Simulation summary

DFT (PBEsol) predicts that RbLiHgF6 [P312] (on the lattice of KLiHgF6) has a lowest ω_opt(Γ) (< 0 if imaginary) of -96.49 cm-1. DFT (r2SCAN) predicts that tetragonal AgInGa4S4Se4 [P-42m, No. 111] has a lowest ω_opt(Γ) (< 0 if imaginary) of 38.61 cm-1. DFT (r2SCAN) predicts that rhombohedral Ba2SrNb2O8 [R-3m, No. 166] (same cell size and shape as Ba2SrV2O8) has a lowest ω_opt(Γ) (< 0 if imaginary) of -98.66 cm-1, an orientationally averaged electronic relative permittivity εr,∞ of 3.729, a long-wavelength index of refraction (isotropic average) of 1.931 and a birefringence (ne − no) of 0.044. DFT (LDA) predicts that orthorhombic Cl [Fmmm, No. 69] (at 2 GPa) has a lowest ω_opt(Γ) (< 0 if imaginary) of 16.70 cm-1. HISS+SOC predicts that rhombohedral BaSbO3 [R-3, No. 148] (-1.5% (11-20) biaxial strain) has a lowest ω_opt(Γ) (< 0 if imaginary) of 49.82 cm-1. DFT (PBEsol) predicts that monoclinic Ga3AlSb3As [Pm, No. 6] has a lowest ω_opt(Γ) (< 0 if imaginary) of 41.35 cm-1. MACE-MPA-0 (machine-learned potential) predicts that orthorhombic TaPd5 [Cmmm, No. 65] (+1.6% (010) biaxial strain) has a lowest ω_opt(Γ) (< 0 if imaginary) of 78.06 cm-1. PET-OMat-S (machine-learned potential) gives orthorhombic NiAgAl [Cmcm, No. 63] (same cell size and shape as NiCuAl) (remark: doubtful: it relaxed to a cell whose proportions differ from the given one's by over 8%) a lowest ω_opt(Γ) (< 0 if imaginary) of 63.47 cm-1. MACE-MPA-0 (machine-learned potential) predicts that YInO3 [Pnma] has a lowest ω_opt(Γ) (< 0 if imaginary) of 50.84 cm-1. MACE-MPA-0 (machine-learned potential) predicts that monoclinic CaTl2I4 [C2/m, No. 12] (remark: doubtful: it relaxed to a cell whose proportions differ from the given one's by over 8%) has a lowest ω_opt(Γ) (< 0 if imaginary) of 16.03 cm-1. HISS gives tetragonal TiS2 [P4_2/mnm, No. 136] (at 2 GPa) a lowest ω_opt(Γ) (< 0 if imaginary) of 32.75 cm-1. PET-OMAD-S (machine-learned potential) gives rhombohedral Sb3Se2 [R-3m, No. 166] (same cell size and shape as Sb3Te2) (remark: doubtful: it relaxed to a cell whose proportions differ from the given one's by over 8%) a lowest ω_opt(Γ) (< 0 if imaginary) of 25.08 cm-1. DFT (r2SCAN) predicts that InP3Sb4 [Cm] (on the lattice of InB3Sb4) has a lowest ω_opt(Γ) (< 0 if imaginary) of -69.10 cm-1. PET-OMat-S (machine-learned potential) predicts that AgInSn [Ima2] has a lowest ω_opt(Γ) (< 0 if imaginary) of 36.37 cm-1. PET-OMat-S (machine-learned potential) predicts that trigonal Pd2Tl3 [P-3m1, No. 164] ((10-10)-plane biaxial strain: -2.4%, cell clamped out of plane) has a lowest ω_opt(Γ) (< 0 if imaginary) of 52.15 cm-1. DFT (PBEsol) gives tetragonal IrNiCuAl3 [P4mm, No. 99] a lowest ω_opt(Γ) (< 0 if imaginary) of 108.2 cm-1, an e-ph resistivity at 300 K (I ∥ ab) of 8.957 micro-ohm cm, a c-axis resistivity due to electron-phonon scattering at 300 K of 16.80 micro-ohm cm, an electron-phonon coupling strength λ of 0.190 and an electronic mean free path ℓ at 300 K of 20.27 nm. DFT (PBEsol) gives chalcopyrite AgGaTe2 (strained +3.6% in shear between [100] and [001]) a lowest ω_opt(Γ) (< 0 if imaginary) of 30.89 cm-1. hybrid DFT (HSE06) gives hexagonal VB2 (strained +1.5% in shear between [0001] and [1-100]) a lowest ω_opt(Γ) (< 0 if imaginary) of 479.8 cm-1. DFT (r2SCAN) predicts that orthorhombic BaSrAl4S4Se4 [C222, No. 21] (at 2 GPa) has a lowest ω_opt(Γ) (< 0 if imaginary) of 36.22 cm-1, an orientationally averaged electronic relative permittivity εr,∞ of 4.614 and a long-wavelength index of refraction (isotropic average) of 2.148. rVV10 gives YFI2 [P63/mmc] (-1.5% biaxial strain in the (11-20) plane) a lowest ω_opt(Γ) (< 0 if imaginary) of 20.04 cm-1. DFT (PBEsol) predicts that orthorhombic CdHgZnSe3 [Pmm2, No. 25] has a lowest ω_opt(Γ) (< 0 if imaginary) of 23.22 cm-1, an average lattice thermal conductivity at 300 K of 1.763 W/(m·K) and an orientation-averaged phonon thermal conductivity at 300 K for isotopically pure material of 1.774 W/(m·K). DFT (r2SCAN) gives Na2SbInTe4 [P2/m] a lowest ω_opt(Γ) (< 0 if imaginary) of 39.60 cm-1. HISS gives hexagonal Co3Si [P6_3/mmc, No. 194] (-1.2% [0001] uniaxial strain) a lowest ω_opt(Γ) (< 0 if imaginary) of -66.19 cm-1. hybrid DFT (HSE06) predicts that tetragonal SiPtO4 [I4_1md, No. 109] has a lowest ω_opt(Γ) (< 0 if imaginary) of 144.6 cm-1. hybrid DFT (HSE06) gives RuPt [P4/mmm] (+2.25% shear strain between [100] and [001]) a lowest ω_opt(Γ) (< 0 if imaginary) of 158.5 cm-1. DFT (PBEsol) predicts that tetragonal ZrIr2Cu [P4/mmm, No. 123] has a lowest ω_opt(Γ) (< 0 if imaginary) of 123.4 cm-1, an e-ph resistivity at 300 K (I ∥ ab) of 16.66 micro-ohm cm, a c-axis resistivity due to electron-phonon scattering at 300 K of 32.15 micro-ohm cm, an electron-phonon coupling strength λ of 0.327 and an electronic mean free path ℓ at 300 K of 7.311 nm. PET-MAD-S 1.6 (machine-learned potential) gives tetragonal InGa2AsSb2 [I-4m2, No. 119] a lowest ω_opt(Γ) (< 0 if imaginary) of 46.67 cm-1, an average lattice thermal conductivity at 300 K of 10.96 W/(m·K), a lattice thermal conductivity perpendicular to the c axis at 300 K of 12.39 W/(m·K) and an orientation-averaged phonon thermal conductivity at 300 K for isotopically pure material of 11.07 W/(m·K). PET-OMAD-S (machine-learned potential) predicts that monoclinic Al2SSe2 [Cm, No. 8] has a lowest ω_opt(Γ) (< 0 if imaginary) of 51.74 cm-1, an average lattice thermal conductivity at 300 K of 6.819 W/(m·K) and an orientation-averaged phonon thermal conductivity at 300 K for isotopically pure material of 7.071 W/(m·K). PET-OMAD-S (machine-learned potential) predicts that BaPdTe [I41md] has a lowest ω_opt(Γ) (< 0 if imaginary) of 48.45 cm-1. DFT (r2SCAN) gives hexagonal BaMgPH [P6_3mc, No. 186] (-2% (0001) biaxial strain) a lowest ω_opt(Γ) (< 0 if imaginary) of 68.10 cm-1, an orientationally averaged electronic relative permittivity εr,∞ of 6.128 and a long-wavelength index of refraction (isotropic average) of 2.475. DFT (PBEsol) gives orthorhombic NiAg3 [Pmmm, No. 47] a lowest ω_opt(Γ) (< 0 if imaginary) of 95.05 cm-1. DFT (PBEsol) gives cubic Ru2MnGa [Fm-3m, No. 225] (same cell size and shape as Co2MnGa) a lowest ω_opt(Γ) (< 0 if imaginary) of 294.4 cm-1.